compound  space group  method  cell volume per atom [Å3/atom]
TiSnSi  C2/c  GGA-PBEsol  17
SbTeS3  P21/m, monoclinic  r2SCAN+rVV10  25
AlTi2O5  Cmcm, orthorhombic  HSEsol  11
Hf2Fe7  C2/m, monoclinic  r2SCAN+rVV10  14